1. hydroxylated monoclinic HfO$_{2}$(-111) surface (2.3 terminal OH/nm², 2.3 bridging OH/nm²), surface Hf atom (bonded to 6 O, and to Se of the adsorbate; 1.7 Å below the adsorbate-free surface's top heavy atom) beside reacted H2Se (split into HSe (on Hf) and H (on O)), 0.76 nm⁻² coverage: r²SCAN ΔSCF on r²SCAN+rVV10 geometries (remark: its lab check passed, but had no case like this; other products may be lower; less sure for a transition metal in a compound) core-level Hf 4f7/2 binding-energy shift (relative to the substrate's own line) -0.04 eV, initial-state part of the Hf 4f7/2 shift (relative to the substrate's own line) 0.02 eV, final-state (screening) part of the Hf 4f7/2 shift (relative to the substrate's own line) -0.06 eV